Computed values

We ran HSEsol on monoclinic AgSO$_3$ (#11) and found that its mean electron effective mass is 0.95 m_e.

When tetragonal ordered Na$_{0.5}$Li$_{1.5}$Se (#115) is calculated with r²SCAN (remark: doubtful), the mean electron effective mass is 0.42 m_e.

When triclinic RbCdIrI$_2$Br$_2$Cl$_2$ (#1) is calculated with r2SCAN+D3(BJ)-ATM+SOC, the mean electron effective mass is 1.43 m_e.

We ran r²SCAN on tetragonal B$_7$N$_4$P$_3$ (#119) (remark: doubtful) and found that its mean electron effective mass is 0.77 m_e.

We ran GGA-PBEsol on Li3TaS4 (P-43m) (remark: doubtful) and found that its mean electron effective mass is 1.36 m_e.

We ran r2SCAN+D3(BJ) on rhombohedral Sc$_2$SbAsO$_6$ (#160) and found that its mean electron effective mass is 0.77 m_e.

When triclinic ordered NaCd$_{0.5}$Zn$_{1.5}$Al$_{0.5}$Ga$_{0.5}$Te$_4$ (#1) is calculated with r²SCAN, the mean electron effective mass is 0.16 m_e.

When trigonal Cs$_2$SnH$_6$ (#164) is calculated with r²SCAN, the mean electron effective mass is 0.40 m_e.

When monoclinic CuGaSeS (#9) is calculated with MS-B86bl, the mean electron effective mass is 0.10 m_e.

When kesterite Cu$_2$CdGeS$_4$ is calculated with PBEsol+D3, the mean electron effective mass is 0.09 m_e.

When Cs2KRhH6 (Fm-3m) is calculated with LMBJ, the mean electron effective mass is 1.02 m_e.

We ran GGA-PBEsol on trigonal InGeO$_3$ (#162) and found that its mean electron effective mass is 0.23 m_e.